* amorphous oxide with a metal composition of In:Ga:Zn = 1:4:1, Zn atom (bonded to 4 O; to 5 O without the defect; 3.34 Å from the defect) at an O vacancy holding two H (charge 0; as two H on metals; the missing O was bonded to 3 Ga; nearest metals Ga at 2.1 Å, Ga at 2.3 Å, Ga at 2.9 Å, Zn at 3.0 Å and Ga at 3.2 Å): HSE06 on r²SCAN geometries (remark: such values missed their lab check; a learned potential made the glass; includes a lasting rearrangement of the glass) nuclear quadrupole coupling constant C_Q of ⁶⁷Zn -18.5 MHz
* diamond-cubic Ge in Fd-3m, Mo on Ge's site, at the measured lattice, charge 0, spin 1, about Td symmetry, nucleus: Ge with 4 Ge at 2.45 Å, 4.03 Å from the atom with the most spin, mean of 12 alike: PBEsol on HSE06 geometries Voronoi spin population of the atom 0.015 electrons
* monoclinic zirconium oxide in P2_1/c, Sc_Zr-Ta_Zr, charge -1, spin 1/2, about C1 symmetry, nucleus: Zr with 7 O at 2.05 to 2.28 Å, 3.45 Å from the atom with the most spin: PBEsol on HSE06 geometries (remark: hardly checked against measurements for such a metal; the isotropic part is numerically unsure by about 3 MHz; the isotropic part lacks core polarization) isotropic hyperfine parameter a for zirconium-91 -12.6 MHz
* K interstitial in a-HfO2, Fermi level in the centre of the gap: r²SCAN+rVV10 on r²SCAN geometries (remark: not checked against measurements; a learned potential made the glass) q of the most stable charge state 1 e
* zircon-type hafnium(IV) silicate, La_Hf-V_O, charge -1, atom: O with 1 Si at 1.60 Å, 1 Hf at 2.16 Å and 1 La at 2.35 Å, 2.4 Å from the defect: HSE06 ΔSCF on r²SCAN geometries (remark: such values missed their lab check) ΔBE(O 1s) vs. defect-free bulk -0.74 eV
* β-Si3N4(0001) with NH2 and NH coverages of 6.0 and 6.0 nm⁻², band of the bend of NH bonded to two Si (the lower in wavenumber of 2 such; one mode per cell) at the reacting site after the step N-H* + SiHCl3 → N-SiHCl2* + HCl, 1.5 nm² per periodic cell: rev-vdW-DF2 (remark: such values missed their lab check in r2SCAN+rVV10; the product may have lower forms) harm. freq. 919 cm^-1
* GaF3(01-12) slab at its fivefold-coordinated site, reaction Ga(C2H5)3* → Ga vacancy + Ga(C2H5)3(g) at a top Ga atom (originally bonded to 5 F), 2.01 nm² slab cell: r²SCAN+rVV10 (remark: not checked against measurements; a state may be metastable) desorption energy of the volatile etch product 2.27 eV
* pristine W(110), surface W atom (bonded to 10 W, and to P of the adsorbate; level with the adsorbate-free surface's top heavy atom; one of 3 alike) beside reacted PCl3 (split into P (on W) and 3 × Cl (on W)), surface coverage 0.88 nm⁻²: PBEsol ΔSCF on r²SCAN+rVV10 geometries (remark: its lab check passed, but had no case like this; other products may be lower) E_B(W 4f7/2) (E_F = 0, calibrated to one experimental line) 31.22 eV, binding energy offset of the tungsten 4f7/2 photoemission peak from the substrate's own peak -0.17 eV
* antipolar orthorhombic (Pbca) Hf0.5Zr0.5O2 with Sr on 3.12% of the cation sites and compensating vacancies on 1.56% of the O sites, clamped to the polar phase's (111) plane at -2% biaxial strain, in its own lowest orientation, one quasi-random Zr16Hf15SrO63 cell: r²SCAN+rVV10 effective coordination number of Sr 6.1, average bond length of Sr 2.440 Å, effective coordination number of Hf 6.7, average bond length of Hf 2.115 Å, effective coordination number of Zr 6.7, average bond length of Zr 2.135 Å
* Ta5N6 in P6_3/mcm, cadmium interstitial migration: r2SCAN net Bader charge of the Cd atom in the transition state 1.03 e, magnetic moment of Cd at the transition state 0 Bohr magnetons, relaxation volume ΔV_rel at the transition state 20.5 Å³, nearest cadmium-nitrogen distance at the transition state 2.04 Å
* zinc-blende ZnS(110), with one H2S for each top Zn, a third of them split into SH and H, band of the less bonded S-H stretch of hydrogen-bonded SH2 bonded to Zn (the lower in wavenumber of 2 such; one mode per cell) at the reacting site after the step S-H* + SiMe3(NMe2) → S-SiMe3* + HNMe2, 1.2 nm² cell: rev-vdW-DF2 (remark: the product may have lower forms) harm. freq. 2263 cm^-1
* Ta(CH3)3Cl2 on CH3CH(CH2)CH3-covered, Al-terminated Al3Ta(110) (CH3CH(CH2)CH3 coverage 3.6 nm⁻²), slab cell with a surface area of 1.4 nm²: optB88-vdW//rev-vdW-DF2 (remark: the same calculation in rev-vdW-DF2 missed its lab check on clean surfaces) E_ads (negative if bound) -0.70 eV
* fluorinated (111) facet of bixbyite In2O3 carrying 3.4 F per square nanometre, reaction In* + F* + iPrOH(g) → In(OiPr)* + HF(g) at a top In atom (originally bonded to 3 O and 3 F), 1.78 nm² slab cell: HSE06-D3(BJ)//r²SCAN+rVV10 (remark: not checked against measurements) ligand-uptake reaction energy -0.27 eV
* hydroxylated (101) face of α-cristobalite SiO2 with 4.9 OH nm⁻² present as single silanols, band of the Si-O stretch of O bonded to Hf and Si (mixed with the Hf-O stretch of O bonded to Hf and Si; one mode per cell) at the reacting site after the step O-HfCl3* + O → O-HfOCl2* + Cl (earlier: HfCl4 binds at O-H and loses Cl as HCl), 1.6 nm² per periodic cell: rev-vdW-DF2 (remark: such values missed their lab check in r2SCAN+rVV10; the product may have lower forms) harm. freq. 980 cm^-1
* a shorted capacitor of tetragonal (P4mm) BaTiO3 (001) on SrO-ended SrRuO3(001) and under Ag(001), 17 cation planes thick, ending in TiO2, cubic perovskite SrRuO3 and fcc Ag strained to fit the film, abrupt single-domain model, polarized away from the top interface, reached by spontaneous reversal from the opposite polarity, at the interface that the polarization points toward: r²SCAN+rVV10 (remark: not checked against measurements) interface distance d from the film's terminal cations to the electrode's first atomic layer 1.88 Å, intralayer buckling of the electrode's 1st layer 0.14 Å, net Bader charge on the half of the electrode adjacent to the interface 0.45 e/nm², mean Bader charge on the outermost oxygen atoms of the film -1.32 e, maximum vertical offset Δz of the film's O from its outermost cations (positive toward the electrode) -0.11 Å
* cleavage of the Si-H bond of Si(CH3)3-H (a cluster model of hydrogen-rich SiC or SiCO) by HF2⁻ in aqueous solution, microsolvated by 3 additional H2O, c(etchant) = 1 mol/L, direct path without an adduct: ωB97M-V/C-PCM//B3LYP-D4 (remark: this method missed its lab check; the change with temperature is unreliable) log10(k_Eyring/s⁻¹) per bond at 80 °C with 1 mol/L etchant -3.5
* the reaction Ir(EtCp)(chd)* → Ir(cyclo[CH2CHCHCHCHCH])(EtCp)* + H* on Ir(111) precovered with 5.6 NH per nm², 1.61 nm² cell, chd: 1,3-cyclohexadiene: RPBE//rev-vdW-DF2 (remark: counts from the reactant's rearranged layer; the search may have missed a lower arrangement of the layer; any barrier to entering the layer is left out) saddle-point energy with respect to the gaseous reactant 1.94 eV
* gas-phase ligand exchange Rh(EtCp)(CO)2 + Al(CH3)3 → Rh(CH3)(CO)2 + Al(EtCp)(CH3)2: ωB97X-D3(BJ) relative entropy ΔS of the singlet TS in step 1 of 2 at 298 K and 1 bar (separated reactants as zero) -196.7 J/(mol K), vibrational zero-point term in H(TS) − H(separated reactants) for elementary step 1 of 2 along the singlet route 3.7 kJ mol⁻¹
* surface reaction SiH3CH3* → SiH2CH3* + H* on silicon-terminated tetragonal MoSi2(112) precovered with 6.5 CH3/nm², slab cell with a surface area of 1.24 nm²: rev-vdW-DF2 (remark: this method missed its lab check on clean surfaces' barriers; the surface itself rearranges; the layer rearranges into a lower form than its reference; the layer has a lower arrangement that the search missed; the barrier may be far too high, as the path may not begin at the reactant's lowest pose; counts from the reactant's rearranged layer; the top may be too high, as its layer is in a higher form than the reactant's; may include a further rebuilding of the surface; the barrier may be far too high, as the top wasn't joined to the reactant; no saddle, as the path falls straight to the products) forward barrier on the proposed reaction coordinate, measured from the adsorbed reactant 0.70 eV
* zb-AlN:Fe with Fe on 8.33% of cation sites, fully relaxed Al44Fe4N48 supercell, one special quasi-random structure: LDA (remark: not checked against measurements) a-axis lattice parameter 4.348 Å
* niobium disilicide (NbSi2) in P6_222, free-standing 1.2 nm thick (10-10) film, 17 atomic layers, symmetric Si termination, as-cut d_12 = 0.66 Å to the subsurface Si layer, T = 300 K, I ∥ [1-210], atomic-sphere projection: r2SCAN proportion of the total ballistic conductance G_bal in atomic plane 7 from the top (a plane of silicon) 1.2 %, proportion of the total ballistic conductance G_bal in atomic plane 8 from the top (a plane of silicon) 0.8 %, proportion of the total ballistic conductance G_bal in atomic plane 9 from the top (a plane of niobium) 14.2 %, proportion of the total ballistic conductance G_bal in atomic plane 10 from the top (a plane of silicon) 0.6 %, proportion of the total ballistic conductance G_bal in atomic plane 11 from the top (a plane of silicon) 1.3 %, proportion of the total ballistic conductance G_bal in atomic plane 12 from the top (a plane of niobium) 11.4 %
* bare monoclinic HfO2(001), surface O atom (bonded to 2 Hf, and to In of the adsorbate; level with the adsorbate-free surface's top heavy atom) beside intact adsorbed InMe3, coverage 0.95 per nm²: PBEsol ΔSCF on r²SCAN+rVV10 geometries (remark: its lab check passed, but had no case like this; the surface is metastable, as it has a lower form) O 1s BE (vs. E_vac of the adsorbate-free surface, one-point calibration to experiment) 535.64 eV, binding energy offset of the oxygen 1s photoemission peak from the substrate's own peak -0.54 eV
* A-type lanthanum(III) oxide, Co_La center, charge -2, spin 1, about C1 symmetry, nucleus: Co with 3 O at 1.91 to 2.29 Å and 2 La at 3.08 to 3.10 Å, part of the defect and with the most spin: HSE06 (remark: not checked against measurements) ⁵⁹Co NQCC 102 MHz, asymmetry of the EFG tensor 0.15
* wurtzite beryllium monoxide in P6_3mc, N_i center, -1 charge state, 1 × 10²⁰ defects per cm³, excluding scattering by free carriers, isotropic average: PBEsol (partly with r²SCAN force constants) + T-matrix and Boltzmann transport (remark: the same calculation in r2SCAN missed its lab check on dopants that give free carriers; the defect's scattering is probably a little low) lattice thermal conductivity (LTC) at T = 200 K 230 W/m·K, lattice thermal conductivity (LTC) at T = 400 K 133 W/m·K, lattice thermal conductivity (LTC) at T = 600 K 96.1 W/m·K